Simulation summary

Compound; Space group; Method; Remark; Result
double perovskite Ba2NiMoO6; -; r²SCAN+U; -; "highest phonon frequency ω_max 778 cm⁻¹; average phonon frequency 312 cm⁻¹; θ_D (from mean phonon frequency) 599 K; largest phonon band gap 107 cm⁻¹; zero-point energy correction 58.1 meV per atom; c_v at 298 K 0.383 J/g·K"
Na3Mn(CO3)(PO4) (sodium manganese carbonophosphate); P21/m; r²SCAN+U; -; "highest phonon frequency ω_max 1580 cm⁻¹; highest zone-centre LO frequency 1577 cm⁻¹; average phonon frequency 446 cm⁻¹; θ_D (from mean phonon frequency) 856 K; largest phonon band gap 275 cm⁻¹; zero-point energy correction 83.0 meV per atom"
CuMgO2; Cmme; r2SCAN meta-GGA; -; "highest phonon frequency ω_max 577 cm⁻¹; highest zone-centre LO frequency 577 cm⁻¹; average phonon frequency 340 cm⁻¹; θ_D (from mean phonon frequency) 652 K; largest phonon band gap 0 cm⁻¹; zero-point energy correction 63.3 meV per atom"
PtH2Cl6; C2/c; r²SCAN+rVV10; -; "highest phonon frequency ω_max 2738 cm⁻¹; highest zone-centre LO frequency 2738 cm⁻¹; average phonon frequency 381 cm⁻¹; θ_D (from mean phonon frequency) 731 K; largest phonon band gap 2159 cm⁻¹; zero-point energy correction 70.8 meV per atom"
Bi2Sn4Se7; C2/m; r²SCAN+rVV10; may be too low, without LO-TO splitting; highest phonon frequency ω_max 169 cm⁻¹
orthorhombic perovskite lanthanum manganese oxide; -; r²SCAN+U; "has imaginary modes; may be too low, without LO-TO splitting"; highest phonon frequency ω_max 561 cm⁻¹
SmTl; Pm-3m; r2SCAN meta-GGA; -; "highest phonon frequency ω_max 136 cm⁻¹; average phonon frequency 74 cm⁻¹; θ_D (from mean phonon frequency) 141 K; largest phonon band gap 0 cm⁻¹; zero-point energy correction 13.7 meV per atom; c_v at 298 K 0.139 J/g·K"
orthorhombic perovskite barium plumbate; -; r2SCAN meta-GGA; "has imaginary modes; may be too low, without LO-TO splitting"; highest phonon frequency ω_max 625 cm⁻¹
YTeO3(NO3); Cmce; r²SCAN+rVV10; -; "highest phonon frequency ω_max 1562 cm⁻¹; highest zone-centre LO frequency 1562 cm⁻¹; average phonon frequency 449 cm⁻¹; θ_D (from mean phonon frequency) 861 K; largest phonon band gap 241 cm⁻¹; zero-point energy correction 83.4 meV per atom"
Zr2Te; Pnma; r2SCAN meta-GGA; -; "highest phonon frequency ω_max 233 cm⁻¹; average phonon frequency 147 cm⁻¹; θ_D (from mean phonon frequency) 282 K; largest phonon band gap 0 cm⁻¹; zero-point energy correction 27.3 meV per atom; c_v at 298 K 0.231 J/g·K"
bandylite (Cu[B(OH)4]Cl); -; r2SCAN meta-GGA; -; "highest phonon frequency ω_max 3584 cm⁻¹; highest zone-centre LO frequency 3584 cm⁻¹; average phonon frequency 913 cm⁻¹; θ_D (from mean phonon frequency) 1751 K; largest phonon band gap 2190 cm⁻¹; zero-point energy correction 169.7 meV per atom"
ZnAlBS4; I-4; r2SCAN meta-GGA; -; "highest phonon frequency ω_max 682 cm⁻¹; highest zone-centre LO frequency 681 cm⁻¹; average phonon frequency 317 cm⁻¹; θ_D (from mean phonon frequency) 608 K; largest phonon band gap 107 cm⁻¹; zero-point energy correction 58.9 meV per atom"
YWN3; C2/c; r2SCAN meta-GGA; -; "highest phonon frequency ω_max 1053 cm⁻¹; average phonon frequency 393 cm⁻¹; θ_D (from mean phonon frequency) 753 K; largest phonon band gap 209 cm⁻¹; zero-point energy correction 73.0 meV per atom; c_v at 298 K 0.291 J/g·K"
Ca2PdF6; Cmce; r2SCAN meta-GGA; -; "highest phonon frequency ω_max 576 cm⁻¹; highest zone-centre LO frequency 576 cm⁻¹; average phonon frequency 263 cm⁻¹; θ_D (from mean phonon frequency) 504 K; largest phonon band gap 47 cm⁻¹; zero-point energy correction 48.9 meV per atom"
Cd3Al2Si3O12; Ia-3d; r2SCAN meta-GGA; -; "highest phonon frequency ω_max 1004 cm⁻¹; average phonon frequency 451 cm⁻¹; θ_D (from mean phonon frequency) 866 K; largest phonon band gap 166 cm⁻¹; zero-point energy correction 83.9 meV per atom; c_v at 298 K 0.507 J/g·K"
KCr3S5; C2/m; r2SCAN meta-GGA; -; "highest phonon frequency ω_max 400 cm⁻¹; highest zone-centre LO frequency 393 cm⁻¹; average phonon frequency 235 cm⁻¹; θ_D (from mean phonon frequency) 451 K; largest phonon band gap 0 cm⁻¹; zero-point energy correction 43.7 meV per atom"
Fe2ZrO5; Cmcm; r²SCAN+U; -; "highest phonon frequency ω_max 798 cm⁻¹; highest zone-centre LO frequency 798 cm⁻¹; average phonon frequency 357 cm⁻¹; θ_D (from mean phonon frequency) 685 K; largest phonon band gap 0 cm⁻¹; zero-point energy correction 66.4 meV per atom"
Cs2LiRuCl6; P-3m1; r²SCAN+rVV10; -; "highest phonon frequency ω_max 372 cm⁻¹; highest zone-centre LO frequency 372 cm⁻¹; average phonon frequency 160 cm⁻¹; θ_D (from mean phonon frequency) 307 K; largest phonon band gap 27 cm⁻¹; zero-point energy correction 29.8 meV per atom"
Co2MnGe; Fm-3m; r2SCAN meta-GGA; -; "highest phonon frequency ω_max 310 cm⁻¹; average phonon frequency 218 cm⁻¹; θ_D (from mean phonon frequency) 419 K; largest phonon band gap 0 cm⁻¹; zero-point energy correction 40.6 meV per atom; c_v at 298 K 0.369 J/g·K"
CuCoO3; R-3; r²SCAN+U; -; "highest phonon frequency ω_max 640 cm⁻¹; average phonon frequency 419 cm⁻¹; θ_D (from mean phonon frequency) 804 K; largest phonon band gap 28 cm⁻¹; zero-point energy correction 78.0 meV per atom; c_v at 298 K 0.518 J/g·K"
Pt5SnP; P4/mmm; r2SCAN meta-GGA; -; highest phonon frequency ω_max 361 cm⁻¹
Zn3MnS4; P3m1; r2SCAN meta-GGA; -; "highest phonon frequency ω_max 345 cm⁻¹; average phonon frequency 210 cm⁻¹; θ_D (from mean phonon frequency) 403 K; largest phonon band gap 63 cm⁻¹; zero-point energy correction 39.1 meV per atom; c_v at 298 K 0.476 J/g·K"
Ba3Bi2RuO9; P-1; r2SCAN meta-GGA; -; "highest phonon frequency ω_max 663 cm⁻¹; average phonon frequency 240 cm⁻¹; θ_D (from mean phonon frequency) 461 K; largest phonon band gap 16 cm⁻¹; zero-point energy correction 44.7 meV per atom; c_v at 298 K 0.302 J/g·K"
ZnSnF4; P1; r2SCAN meta-GGA; -; "highest phonon frequency ω_max 536 cm⁻¹; highest zone-centre LO frequency 529 cm⁻¹; average phonon frequency 224 cm⁻¹; θ_D (from mean phonon frequency) 430 K; largest phonon band gap 0 cm⁻¹; zero-point energy correction 41.7 meV per atom"
MgCoPdO4; Imma; r²SCAN+U; may be too low, without LO-TO splitting; highest phonon frequency ω_max 658 cm⁻¹
K2NbF7 (potassium heptafluoroniobate(V)); P21/c; r2SCAN meta-GGA; -; "highest phonon frequency ω_max 634 cm⁻¹; highest zone-centre LO frequency 634 cm⁻¹; average phonon frequency 266 cm⁻¹; θ_D (from mean phonon frequency) 511 K; largest phonon band gap 28 cm⁻¹; zero-point energy correction 49.6 meV per atom"
Mg2Sc3TiS8; R-3m; r2SCAN meta-GGA; "has imaginary modes; may be too low, without LO-TO splitting"; highest phonon frequency ω_max 396 cm⁻¹
Na2BeB2O5; C2/c; r2SCAN meta-GGA; -; "highest phonon frequency ω_max 1517 cm⁻¹; highest zone-centre LO frequency 1517 cm⁻¹; average phonon frequency 554 cm⁻¹; θ_D (from mean phonon frequency) 1062 K; largest phonon band gap 158 cm⁻¹; zero-point energy correction 103.0 meV per atom"
MgIrO4; Pnc2; r2SCAN meta-GGA; may be too low, without LO-TO splitting; highest phonon frequency ω_max 754 cm⁻¹
Sr3AgBiO6; R-3c; r2SCAN meta-GGA; -; "highest phonon frequency ω_max 585 cm⁻¹; average phonon frequency 245 cm⁻¹; θ_D (from mean phonon frequency) 470 K; largest phonon band gap 53 cm⁻¹; zero-point energy correction 45.6 meV per atom; c_v at 298 K 0.351 J/g·K"
ErCu4Ag; F-43m; r2SCAN meta-GGA; -; "highest phonon frequency ω_max 288 cm⁻¹; average phonon frequency 143 cm⁻¹; θ_D (from mean phonon frequency) 273 K; largest phonon band gap 0 cm⁻¹; zero-point energy correction 26.5 meV per atom; c_v at 298 K 0.271 J/g·K"
Er6CoBr10; P-1; r²SCAN+rVV10; may be too low, without LO-TO splitting; highest phonon frequency ω_max 279 cm⁻¹